rhombohedral LiNbO3 [R3c], Cu_{Nb} center | r2SCAN with HSE06 band edges (remark: less sure for a partly filled d or f shell; the host's gap is unsure; this method missed its lab check) | E(−3/−2) - E_VBM 2.65 eV | E_CBM - E(−3/−2) 2.38 eV | E(−4/−3) - E_VBM 3.85 eV | E_CBM - E(−4/−3) 1.18 eV
Al7BN8 [Cm], Pd_{Al} center, ordered-alloy cell, site 4b, N coordination number 4, mean interatomic distance to these N atoms 1.90 Å | r2SCAN with HSE06 band edges (remark: less sure for a partly filled d or f shell; an unsure finite-size correction; the host's gap may be too narrow) | E(−3/−2) - E_VBM 3.74 eV | E_CBM - E(−3/−2) 1.34 eV
monoclinic HfO2 [P21/c], Mo on Hf's site | HSE (remark: less sure for a partly filled d or f shell; a charge may not be stable; the host's gap may be too narrow) | E(−4/−1) - E_VBM 5.70 eV | E_CBM - E(−4/−1) 0.02 eV
Si2CN4 [Aea2], W on Si's site | DD-RSH-CAM (remark: spin-orbit coupling matters here, and is left out; less sure for a partly filled d or f shell; the carriers may be the host's own; a charge may not be stable) | acceptor ionization energy (−1/0) 5.22 eV | E_CBM - E(−1/0) 2.23 eV | E(−3/−1) - E_VBM 6.26 eV | E_CBM - E(−3/−1) 1.20 eV | E(−4/−3) - E_VBM 6.66 eV | E_CBM - E(−4/−3) 0.80 eV
zinc-blende GaAs, O_{As} center, total magnetic moment 1 μB for q = 0 and 0 μB for q = -1 | r²SCAN (remark: one charge is never the lowest (negative U); this method missed its lab check) | acceptor ionization energy (−1/0) 0.69 eV | E_CBM - E(−1/0) 0.27 eV [lab value: GaAs (F-43m): defect level below the conduction band 825 meV (for O, deep acceptor, O on As site (EL-0))]
bixbyite Y2O3, Cu_{Y} center, Y site, CN = 6 (O), d_avg = 2.28 Å, M = 2 μB (q = 0), 1 μB (q = -1), metastable at q = -1 | DD-r2SCAN | acceptor ionization energy (−1/0) 2.17 eV | E_CBM - E(−1/0) 4.65 eV
4H-SiC [P63mc], C_{Si}-V_{Si}, hk configuration on Si sites, total magnetic moment 2 μ_B for q = -2 and 1 μ_B for q = -3 | DD-r2SCAN (remark: the spin is unsure) | E(−3/−2) - E_VBM 2.94 eV | E_CBM - E(−3/−2) 0.56 eV
rutile SnO2 [P42/mnm], Zn on Sn's site, net spin 2 μB at charge 0 and 1 μB at charge -1 | HISS (remark: the same atoms are lower as another defect; this method missed its lab check) | acceptor ionization energy (−1/0) 1.70 eV | E_CBM - E(−1/0) 2.35 eV
selenium substituting for sulfur in a free-standing black-phosphorus-like puckered SnS monolayer | dielectric-dependent range-separated hybrid r2SCAN (remark: the defect holds the carrier little better than the perfect sheet does; an unsure charge correction; such values missed their lab check) | E(−2/0) - E_VBM 2.88 eV | E_CBM - E(−2/0) 0.20 eV | position of the 0/-2 defect transition level relative to E_vac -2.79 eV | E(0/+2) - E_VBM 0.30 eV | E_CBM - E(0/+2) 2.78 eV | position of the +2/0 defect transition level relative to E_vac -5.37 eV
diamond-cubic Ge [Fd-3m], In on Ge's site next to a vacancy of Ge, in its lowest form at each charge | DD-r2SCAN (remark: the spin is unsure) | acceptor ionization energy (−1/0) 0.14 eV | rate of change with pressure of ET − EV for the (0/-1) level 1 meV/GPa | linear pressure coefficient of E_CBM − ε(0/-1) 47 meV/GPa
Pb2ZrTiO6 [R3m], Fe_{i} center | HSE (remark: a lower state may be missing; less sure for a partly filled d or f shell; the host's gap is unsure; this method missed its lab check) | E(+3/+4) - E_VBM 1.14 eV | E_CBM - E(+3/+4) 2.78 eV | E(+2/+3) - E_VBM 1.80 eV | E_CBM - E(+2/+3) 2.12 eV
GaAl7N8 [Cm], Br_{N} center, ordered alloy, Wyckoff position 4b coordinated by 3 Al and 1 Ga atoms at 1.90 Å on average | DD-RSH-CAM | E(+1/+2) - E_VBM 4.88 eV | E_CBM - E(+1/+2) 1.11 eV | E(0/+1) - E_VBM 5.23 eV | donor ionization energy (0/+1) 0.76 eV
O interstitial in amorphous Ga-Zn-O (Ga:Zn = 2:1), at a site where it rests at charge 0 as a peroxide ion, with O bonded to Ga at 1.95 Å, Zn at 2.03 Å, Ga at 2.03 Å, and O bonded to Ga at 1.99 Å, Zn at 2.22 Å | HSE (remark: a learned potential made the glass; not checked against measurements, and a related check on crystals missed; one site in one model; includes a lasting rearrangement of the glass) | E(−2/0) - E_VBM 1.38 eV
β-Ga2O3 [C2/m], S on O's site next to a vacancy of Ga, on the Ga site with 4 O neighbours at a mean 1.84 Å and the O site with 3 Ga neighbours at a mean 1.91 Å, net spin 1 μB at charge -2 and 0 μB at charge -3 | HSE (remark: one charge is never the lowest (negative U)) | E(−3/−2) - E_VBM 2.95 eV | E_CBM - E(−3/−2) 1.25 eV
c-BAs, Ni_{B} center, total magnetic moment 2 μB for q = -1 and 1 μB for q = -2 | HISS (remark: this method missed its lab check) | E(−2/−1) - E_VBM 1.78 eV | E_CBM - E(−2/−1) 0.36 eV
Mg3CdTe4 [P-43m], Sb_{Te} center, atomically ordered alloy | G0W0@r2SCAN + r2SCAN+rVV10 relaxation energies (remark: spin-orbit coupling matters here, and is left out; a charge may not be stable; the host's gap may be too narrow; not converged with the cell's size; not checked against measurements) | E(+2/+3) - E_VBM 0.39 eV | E(+1/+2) - E_VBM 0.30 eV | E(0/+1) - E_VBM 0.80 eV
alpha-Al2O3 [R-3c], Ag_{i} center, total magnetic moment 1 μB for q = +2 and 0 μB for q = +1 | r²SCAN (remark: the same atoms are lower as another defect; this method missed its lab check) | E(+1/+2) - E_VBM 1.29 eV | E_CBM - E(+1/+2) 5.86 eV
ceria (CeO2), Fe_{i} center | r2SCAN with HSE06 band edges (remark: a lower state may be missing; less sure for a partly filled d or f shell; r2SCAN misplaces the host's 4f levels; an unsure finite-size correction; the host's gap may be too narrow) | E(+4/+5) - E_VBM 0.67 eV | E_CBM - E(+4/+5) 2.96 eV
InAlP2 [P-4m2], Ti_{i} center | DD-RSH-CAM (remark: a lower state may be missing; less sure for a partly filled d or f shell; this method missed its lab check) | E(+2/+3) - E_VBM 0.64 eV | E_CBM - E(+2/+3) 1.74 eV | E(+1/+2) - E_VBM 1.04 eV | E_CBM - E(+1/+2) 1.34 eV
A-La2O3, Cu_{La} center | DD-RSH-CAM (remark: less sure for a partly filled d or f shell; r2SCAN misplaces the host's 4f levels; a lower state may be missing; the host's gap may be too wide; this method missed its lab check) | E(−4/−2) - E_VBM 5.69 eV | E_CBM - E(−4/−2) 0.54 eV
rhombohedral LaAlO3 [R-3c], V_{Al} center, μ_tot(q = +1) = 2 μB, μ_tot(q = 0) = 1 μB, q = 0 in a metastable atomic configuration | r²SCAN (remark: the same atoms are lower as another defect; this method missed its lab check) | E(0/+1) - E_VBM 0.12 eV | donor ionization energy (0/+1) 4.27 eV
C [Fd-3m], Si_{C}-V_{C}, total magnetic moment 1 μB for q = +1 and 2 μB for q = 0 | HISS (remark: this method missed its lab check) | E(0/+1) - E_VBM 0.07 eV | donor ionization energy (0/+1) 5.95 eV
low quartz (SiO2), B_{Si}-P_{Si}, μ_tot(q = -1) = 1 μB, μ_tot(q = -2) = 0 μB, q = -1 in a metastable atomic configuration | DD-r2SCAN (remark: one charge is never the lowest (negative U); the pair isn't bound at some charges) | E(−2/−1) - E_VBM 7.76 eV | E_CBM - E(−2/−1) 2.82 eV
InAl3P4 [P-43m], B_{P} center, atomically ordered alloy | HSE (remark: a charge may not be stable; the host's gap may be too narrow) | E(0/+1) - E_VBM 0.06 eV | donor ionization energy (0/+1) 2.34 eV